DFT results

Formula, Symmetry, System, Method, Remark, Result
monoclinic Ga2O3, -, "interstitial H paired with C replacing O, charge 0, spin 1/2, on the O site with 3 Ga at a mean 1.91 Å, about Cs symmetry, nucleus: O with 3 Ga at 1.83 to 1.97 Å, 3.03 Å from the atom with the most spin, mean of 2 alike", r2SCAN on HSE06 geometries, this charge is never the stable one, quadrupole coupling eQVzz/h of ¹⁷O 5.37 MHz; net spin on the atom (in its Voronoi cell) 0.047 electrons
rutile TiO2 with 1 La for Ti and 1 interstitial Li in 8 formula units, -, "lowest arrangement found, stress-free, space group P1, the ideal rutile cell's axes a ≤ b", DFT (PBEsol), not checked against measurements; the rutile cell is partly reconstructed; undoped rutile TiO2 comes out much too soft; includes local shifts around the defects, mean polar displacement of Ti along a 0.061 Å; mean polar displacement of Ti along b 0.093 Å; mean polar displacement of Ti along c 0.033 Å
"aqueous Si(OSiH3)3-OH + H2SO4 reaction (Si–O cleavage, SiO2 cluster model)", -, "3 additional explicit water molecules, 1 M preassociated etchant, associative pathway", ωB97M-V/SMD//B3LYP-D4, this method missed its lab check, "Gibbs energy of the reactant complex relative to the separated reactants (25 °C) 23.5 kJ/mol; Gibbs energy of the first transition state relative to the separated reactants (Si-O forms and H transfer, 25 °C) 73.6 kJ/mol; Gibbs energy of the intermediate relative to the separated reactants (adduct, 25 °C) 64.6 kJ/mol; Gibbs energy of the second transition state relative to the separated reactants (Si-O breaks and H transfer, 25 °C) 66.3 kJ/mol; Gibbs energy of the product complex relative to the separated reactants (25 °C) 19.3 kJ/mol"
SiGe (space group F-43m) doped with 7.3×10²⁰ cm⁻³ Bi occupying 3.12% of the Ge sublattice, -, "atomically ordered alloy, neutral dopants on a regular lattice, r2SCAN cell of the dopant-free crystal, SOC off", r2SCAN meta-GGA, not checked against measurements, "band velocity relative to the undoped band's (corrected for the array's band folding, at the Fermi surface) 1.02; spectral weight kept by the unfolded band (at the Fermi surface) 73 %; share of the band on Bi (at the Fermi surface) 7.4 %; share of the band on the replaced atom before doping (at the Fermi surface) 1.6 %"
decomposition of surface-bound HCHO to surface-bound HCO and H on Ir(111) with 13.6 coadsorbed F atoms per nm², -, 1.03 nm² surface supercell, rev-vdW-DF2, this method missed its lab check on clean surfaces' barriers; any barrier to entering the layer is left out, energy of the transition state relative to the gas-phase reactant -1.12 eV
aqueous cleavage of the Si-O bond of Si(CH(CH3)2)(OH)2-OSiH3 (a cluster model of a low-k film or a silane's monolayer) by acid hydrolysis with H3O⁺, -, "with 3 extra explicit water molecules and 1 M etchant, via an associative route", r2SCAN-D4/SMD//B3LYP-D4, "this method missed its lab check; probably too high, as the hydronium must stay beside the bond", "Gibbs energy barrier at 25 °C (largest rise from the reactants or any minimum reached first) 94.0 kJ/mol; log10 of the Eyring rate per bond in s⁻¹ (25 °C, 1 mol/L of etchant) -3.7"
bare Pd(111), -, "surface Pd atom (bonded to 9 Pd, and to Cl of the adsorbate; level with the adsorbate-free surface's top heavy atom; one of 3 alike) beside the adsorbed product of the step MoO2Cl2 → MoO2Cl* + Cl*, coverage 0.95 per nm²", PBEsol ΔSCF on r2SCAN+rVV10 geometries, "its lab check passed, but had no case like this; the product may have lower forms", "core-level Pd 3d5/2 binding energy (from the Fermi level, calibrated to one measured line) 335.02 eV; core-level Pd 3d5/2 binding-energy shift (relative to the substrate's own line) -0.07 eV"
bare (100) face of TiN, -, "F atom (bonded to C, and to Ti of the surface; one of 2 alike) of intact adsorbed CF3COOH, at a coverage of 0.86/nm²", r2SCAN on r2SCAN+rVV10 geometries, "at best metastable, as a reacted form is lower", "Bader charge of F (ground state) -0.68 e; Bader charge of F (with the core hole, counting its charge) 0.00 e; adsorbate's gain of Bader electrons with the core hole (which overstates the charge transfer) 0.47"
amorphous In-Ga mixed oxide with a molar In-to-Ga ratio of 3:1, -, "O atom (of a hydroxyl; neighbours Ga at 1.93 Å (which has 4 O), In at 2.23 Å (6 O); H at 0.980 Å; 0.98 Å from the defect) at interstitial H (charge +1; as a hydroxyl; nearest metals Ga at 2.5 Å, In at 2.7 Å, Ga at 2.9 Å, Ga at 3.2 Å and In at 3.2 Å), 1 eV smearing, energy calibration from the experimental ZnO peak position", r2SCAN with half a core hole, not checked against measurements; a learned potential made the glass, peak cross-section of the O K-edge absorption (1st of 2 peaks) 1.09 Mb; peak cross-section of the O K-edge absorption (2nd of 2 peaks) 1.16 Mb
amorphous In-Zn mixed oxide with a molar In-to-Zn ratio of 1:3, -, "Zn atom (bonded to 4 O; 3.64 Å from the defect) at an O vacancy holding one H (charge -1; as H on metal; the missing O was bonded to 4 Zn; nearest metals Zn at 1.3 Å, Zn at 1.7 Å, Zn at 1.7 Å, Zn at 2.8 Å and In at 3.3 Å)", HSE06 on r2SCAN geometries, "such values missed their lab check; a learned potential made the glass; it may ionize in a larger cell; metals trap two of the electrons, and in HSE06 such forms are almost never as stable as charge +1; includes a lasting rearrangement of the glass", quadrupole coupling C_Q of ⁶⁷Zn 28.7 MHz
zinc blende AlN with Sc on 25% of the cation sites, -, "stress-free, one quasi-random Al36Sc12N48 cell", r2SCAN+rVV10, -, lattice constant a 4.490 Å
"In-Ga-Zn oxide (amorphous, 3:1:2 metal atomic ratio)", -, "In atom (with a share of the trapped electrons; neighbours O at 2.10, 2.24 and 2.34 Å; nearest metal Zn at 2.96 Å; 3.68 Å from the defect) at interstitial H (charge -1; as a hydroxyl; nearest metals Zn at 2.4 Å, Zn at 2.4 Å, In at 2.6 Å, In at 2.7 Å and In at 2.9 Å)", r2SCAN ΔSCF, "not checked against measurements; a learned potential made the glass; the structure isn't a minimum in HSE06; it may ionize in a larger cell; metals trap two of the electrons, and in HSE06 such forms are almost never as stable as charge +1; includes a lasting rearrangement of the glass; without the cell's charged background, about 0.2 eV higher per unit of positive charge", core-level In 3d binding-energy shift (relative to its element's mean in the defect-free film) -0.28 eV
amorphous In-Ga-Zn oxide (In:Ga:Zn = 5:1:3), -, "O atom (bonded to 1 In, 1 Ga and 2 Zn; 2.86 Å from the defect) at an O vacancy (charge +2; the missing O was bonded to 2 In, 1 Ga and 1 Zn; nearest metals In at 2.3 Å, In at 2.3 Å, Zn at 2.5 Å, Ga at 2.9 Å and In at 3.3 Å)", r2SCAN meta-GGA, "not checked against measurements; a learned potential made the glass; the structure isn't a minimum in HSE06; includes a lasting rearrangement of the glass; without the cell's charged background, about 0.2 eV higher per unit of positive charge; with the core hole its sign may differ", initial-state O 1s binding-energy shift (relative to its element's mean in the defect-free film) 0.64 eV; initial-state O 1s binding-energy shift (relative to the same atom without the defect) 0.20 eV
amorphous SiCN:H dielectric whose H atomic fraction is 21% (represented by Si46N32C26H28), -, "reaction Si-H + HF → Si-F + H2 of one molecule with one Si-H bond, at one 1.49 Å bond picked for a low transition state, with the attacked Si bonded to 1 H, 1 N and 2 C, and the leaving H to 1 Si, with the molecule beside it, before it reacts", r2SCAN+rVV10, the glass is a bond-switching model; other bonds change too, Bader charge of the attacked Si 2.85 e; Bader charge of the leaving H -0.64 e; Bader charge of the molecule's F -0.78 e; Bader charge of the transferred H 0.64 e
C, Fd-3m, "Ce on C's site, in the growth that favours it most, with chemical potentials relative to the elements of -1.17 eV for Ce and 0.12 eV for C", r2SCAN with HSE06 band edges, not converged with the cell's size; not checked against measurements, formation energy with Fermi level at valence band top (charge +1) 17.25 eV; formation energy with Fermi level at valence band top (charge 0) 18.82 eV; formation energy with Fermi level at valence band top (charge -1) 23.61 eV; formation energy with Fermi level in mid gap 18.82 eV
gas-phase ion-pair formation e⁻ + InMe(NH2) → InMe⁺ + NH2⁻ + e⁻, -, -, PBE0-D3(BJ)//ωB97X-D3(BJ), not checked against measurements, thermochemical threshold energy at 0 K 8.37 eV